Simulation summary

We ran r2SCAN on intermetallic Ta$_{4}$Nb$_{4}$Tc (I4/mmm) and found that its Fermi-level density of states g(E$_{F}$) in the presence of SOC is 1.09 per eV per atom. We ran r²SCAN+rVV10 on Li$_{2}$Sn$_{5}$Cl$_{12}$ (lithium tin chloride) (C2/m) and found that its minimum lithium–chlorine bond distance d$_{min}$ is 2.39 Å and its minimum tin–chlorine bond distance d$_{min}$ is 2.63 Å. When LaIr$_{4}$Si$_{2}$ (lanthanum iridium silicide) (P4$_{2}$/mnm) is calculated with r2SCAN, the imaginary part of the dielectric constant due to interband transitions at 3 eV is 16 and the imaginary part of the dielectric constant due to interband transitions at 5 eV is 8.6. When intermetallic Zr$_{5}$NiPb$_{3}$ (P6$_{3}$/mcm) is calculated with r2SCAN, the Fermi-level density of states g(E$_{F}$) in the presence of SOC is 0.84 per eV per atom. We ran r2SCAN on Ca2PtAu3Ge4 (P-4m2) and found that its volume-specific absorption cross-section σ$_{abs}$/V of a small sphere in H₂O (400–700 nm) is 26 μm²/μm³ and its volume-specific absorption cross-section σ$_{abs}$/V of a small sphere in H₂O (700–1350 nm) is 5.1 μm²/μm³. We ran r2SCAN on ScIn$_{3}$S$_{6}$ (scandium indium sulfide) (P2$_{1}$/m) and found that its m$_{e}$* (DOS) is 1.7 m_0, its effective density of states in the conduction band at 300 K is 5.3e+19 cm^-3, its energy separation between the two lowest conduction bands is 0.23 eV, its hole mass is 1.6 m_0, its density-of-states mass m$_{d}$* for holes is 3.0 m_0 and its valence band effective density of states N$_{v}$ at 300 K is 1.3e+20 cm^-3. When C$_{2}$H$_{7}$CeO$_{8}$S (P$\bar{1}$) is calculated with r²SCAN+rVV10, the absolute difference between majority- and minority-spin VBM energies is 3.18 eV and the E$_{CBM}$(opposite spin) − E$_{CBM}$ is 0.78 eV. We ran r²SCAN + spin-orbit coupling on ScMoO$_{4}$Br (C2/m) and found that its r2SCAN band gap with spin-orbit coupling is 2.62 eV. We ran r2SCAN on Ba3Al (Pnma) and found that its DOS(E$_{F}$) is 0.38 per eV per atom. We ran r²SCAN shifted to the HSE06 gap on Dy$_{2}$B$_{4}$O$_{9}$ (P$\bar{1}$) and found that its n$_{∞}$ is 1.80, its optical dielectric constant is 3.23, its n(589 nm) is 1.81, its double refraction at long wavelengths is 0.033, its birefringence at a wavelength of 589 nm is 0.033 and its Abbe number is 76. We ran r²SCAN+rVV10 on CaYSb (calcium yttrium antimonide) (I4/mmm) and found that its mean Bader basin volume V$_{Bader}$ of Ca is 15.7 Å3, its mean Bader basin volume V$_{Bader}$ of Y is 21.9 Å3 and its mean Bader basin volume V$_{Bader}$ of Sb is 46.1 Å3. When HoPdZn (P-62m) is calculated with r2SCAN, the L* is 77, the redness (a*) is 7, the CIELAB b* (+ yellow, − blue) is 4 and the C* is 8. When Ba$_{2}$IrBiN (barium iridium bismuth nitride) (P4/mmm) is calculated with r²SCAN+rVV10, the plasma frequency ω$_{p}$ is 4.08 eV, the root-mean-square Fermi velocity is 7.47 ×10⁵ m/s, the product of resistivity and mean free path is 23.4 ×10⁻¹⁶ Ω m², the ω$_{p}$,min is 1.40 eV, the largest principal plasma frequency is 6.79 eV and the electrical resistivity times electron mean free path (ρ·λ) for transport along the best axis is 8.73 ×10⁻¹⁶ Ω m². We ran r2SCAN on Sr3CaRhO6 (R-3c) and found that its in-plane (ab) hole effective mass is 3.2 m_0 and its effective mass of holes in the c direction is 3.0 m_0. When NaCd$_{4}$As$_{3}$ (sodium cadmium arsenide) (R$\bar{3}$m) is calculated with r2SCAN, the imaginary part of the dielectric constant due to interband transitions at 0.5 eV is 1.7, the imaginary part of the dielectric constant due to interband transitions at 0.75 eV is 2.0, the imaginary part of the dielectric constant due to interband transitions at 1 eV is 3.1, the imaginary part of the dielectric constant due to interband transitions at 1.25 eV is 4.7, the imaginary part of the dielectric constant due to interband transitions at 1.5 eV is 8.0 and the imaginary part of the dielectric constant due to interband transitions at 2 eV is 12. We ran HSE06 on MgFe$_{4}$(PO$_{4}$)$_{4}$ (P1) and found that its calculated E$_{gap}$ is 2.0 eV. When intermetallic BaCa$_{3}$Ag$_{2}$ (C2/m) is calculated with r2SCAN, the plasma frequency ω$_{p}$ is 2.63 eV, the root-mean-square Fermi velocity is 3.57 ×10⁵ m/s, the product of resistivity and mean free path is 27.7 ×10⁻¹⁶ Ω m², the ω$_{p}$,min is 2.44 eV, the largest principal plasma frequency is 2.86 eV and the electrical resistivity times electron mean free path (ρ·λ) for transport along the best axis is 24.3 ×10⁻¹⁶ Ω m². We ran r2SCAN on intermetallic Hf$_{2}$TiCu (P4/mmm) and found that its average net Bader charge per Hf atom is 0.30 e, its average net Bader charge per Ti atom is 0.59 e and its average net Bader charge per Cu atom is -1.19 e. We ran r2SCAN on Nb$_{5}$Ge$_{3}$ (niobium germanide) (I4/mcm) and found that its DOS(E$_{F}$) is 0.45 per eV per atom. When Nb$_{3}$NiN (niobium nickel nitride) (Cmcm) is calculated with r2SCAN, the minimum niobium–nitrogen bond distance d$_{min}$ is 2.16 Å and the minimum niobium–nickel bond distance d$_{min}$ is 2.54 Å. When AlH$_{7}$B$_{2}$P$_{2}$O$_{13}$ (C2/c) is calculated with r2SCAN, the minimum hydrogen–oxygen bond distance d$_{min}$ is 0.96 Å, the minimum boron–oxygen bond distance d$_{min}$ is 1.45 Å, the minimum phosphorus–oxygen bond distance d$_{min}$ is 1.51 Å and the minimum aluminum–oxygen bond distance d$_{min}$ is 1.85 Å. When PtZn$_{2}$Ge (platinum zinc germanide) (P6$_{3}$/mmc) is calculated with r2SCAN, the formation energy per atom is -0.3 eV per atom. When Ba2Pd4InSb3 (P-4m2) is calculated with r2SCAN, the mean Bader basin volume V$_{Bader}$ of Ba is 26.0 Å3, the mean Bader basin volume V$_{Bader}$ of Pd is 22.7 Å3, the mean Bader basin volume V$_{Bader}$ of In is 22.0 Å3 and the mean Bader basin volume V$_{Bader}$ of Sb is 26.5 Å3. When Pt2Ge3 (P21/m) is calculated with r2SCAN, the formation energy per atom is -0.4 eV per atom. We ran r²SCAN + spin-orbit coupling on AgGaGe$_{2}$Se$_{6}$ (Cc) and found that its r2SCAN band gap with spin-orbit coupling is 1.50 eV. When AgGaGe2Se6 (Fdd2) is measured, the optical gap is 2.15 eV (single crystal, 300 K). When Sc$_{4}$Pt$_{3}$Ge (scandium platinum germanide) (R$\bar{3}$m) is calculated with r2SCAN, the ε$_{1}$ at 633 nm is -2.1 and the ε$_{2}$ at 633 nm is 8.8. We ran r2SCAN on SrPt$_{2}$B (strontium platinum boride) (P6$_{2}$22) and found that its formation energy per atom is -0.8 eV per atom. We ran r2SCAN on intermetallic Mg$_{2}$CuZn$_{3}$ (P6$_{3}$/mmc) and found that its volume-specific absorption cross-section σ$_{abs}$/V of a small sphere in H₂O (400–700 nm) is 9.5 μm²/μm³ and its volume-specific absorption cross-section σ$_{abs}$/V of a small sphere in H₂O (700–1350 nm) is 2.2 μm²/μm³. We ran r²SCAN+rVV10 on Ag2CdSnS4 (Pm) and found that its D$_{calc}$ is 4.90 g/cm³. Experiment gives Ag2CdSnS4 (orthorhombic, Cmc21) a density of 4.9521 g/cm³ (X-ray density). We ran HSE06 on BaY2MnS5 (I4/mcm) and found that its calculated E$_{gap}$ is 2.1 eV. When intermetallic Nb$_{6}$PtAg (Pm$\bar{3}$) is calculated with r2SCAN, the mean Bader basin volume V$_{Bader}$ of Nb is 16.2 Å3, the mean Bader basin volume V$_{Bader}$ of Pt is 23.2 Å3 and the mean Bader basin volume V$_{Bader}$ of Ag is 19.9 Å3. When Bi$_{2}$PdO$_{5}$ (bismuth palladium oxide) (Pnma) is calculated with HSE06, the calculated lowest direct bandgap is 1.38 eV, the calculated band gap with SOC is 1.00 eV and the calculated minimum direct band gap with spin-orbit coupling is 1.38 eV.